Computed values

Task: estimate the r²SCAN+rVV10 result for Al₂Mn₅K₃Ge₂O₁₈ (C2/m, monoclinic) (remark: the magnetic order is undecided).
Answer: largest atomic moment 3.19 μB, magnetisation 0.14 T and lead of parallel spins over the best other order -18 meV per magnetic atom